W3TaS4Se4 (space group P3m1) (+1.6% biaxial strain in the (0001) plane) was studied in LAK, where its N(E) within ~0.4 eV of E$_F$ equals 0.180 states/eV per atom.
CLi$_4$OSe$_6$ (space group No. 157) (lattice fixed to that of Li$_4$CS$_6$O) was studied in PBEsol+D3 (remark: doubtful), where its N(E) within ~0.4 eV of E$_F$ equals 0.287 states/eV per atom.
Within PBEsol, Cu$_5$In$_3$O$_4$ (space group No. 12) is found to have a N(E) within ~0.4 eV of E$_F$ of 0.101 states/eV per atom.
Au$_9$InSbSn (space group No. 99) was studied in r2SCAN, where its N(E) within ~0.4 eV of E$_F$ equals 0.320 states/eV per atom.
Mo3ReS8 (molybdenum rhenium sulfide) (space group No. 25) was studied in GFN1-xTB (tight binding) (remark: doubtful: it relaxed to a cell whose proportions differ from the given one's by over 8%), where its N(E) within ~0.4 eV of E$_F$ equals 0.229 states/eV per atom.
Within r2SCAN, Hf5TiN6 (space group P4/mmm) is found to have a N(E) within ~0.4 eV of E$_F$ of 0.323 states/eV per atom.
ZrCo4Al8 (space group I4/mmm) was studied in MS2, where its N(E) within ~0.4 eV of E$_F$ equals 0.538 states/eV per atom.
Within LDA, CoMnO$_7$V$_2$ (space group No. 5) is found to have a N(E) within ~0.4 eV of E$_F$ of 0.398 states/eV per atom, a degree of spin polarisation around E$_F$ of 32.58 % and a highest spin magnetic moment among all atomic sites of 3.965 μB.
Within PBEsol, CN$_3$Zr$_8$ (space group No. 21) (at 4 gigapascals) is found to have a N(E) within ~0.4 eV of E$_F$ of 0.490 states/eV per atom.
Within PBEsol, C$_6$HfNbTi$_4$ (space group No. 156) is found to have a N(E) within ~0.4 eV of E$_F$ of 0.212 states/eV per atom.
C$_5$Ta$_3$W$_3$ (space group No. 8) (lattice fixed to that of Hf$_3$W$_3$C$_5$) was studied in PBE, where its N(E) within ~0.4 eV of E$_F$ equals 0.396 states/eV per atom.
C36 Laves phase Co$_2$Ti was studied in r2SCAN (remark: doubtful), where its N(E) within ~0.4 eV of E$_F$ equals 1.076 states/eV per atom, its degree of spin polarisation around E$_F$ equals -36.00 % and its highest spin magnetic moment among all atomic sites equals 1.489 μB.